Formula, System, Method, ΔQ (+2/+1) [amu^½ Å], ΔR_max between charge states +2 and +1 [angstrom]
monoclinic HfO₂, "point defect Os(Hf), spin state with total moment 2 μB for defect charge +2 and 3 μB for defect charge +1", DD-r2SCAN, 4.74, 0.46